binary-encounter-Bethe (BEB) theory on Hartree-Fock orbitals with an ωB97M-V threshold predicts that gaseous CuClBr (name: bromochlorocopper) (remark: not checked against measurements; Hartree-Fock's electronic state may differ from DFT's) has a total electron-impact ionization cross section at 100 eV of 9.49 Å², a total electron-impact ionization cross section at 200 eV of 7.53 Å², a total electron-impact ionization cross section at 500 eV of 4.56 Å² and a total electron-impact ionization cross section at 1000 eV of 2.84 Å².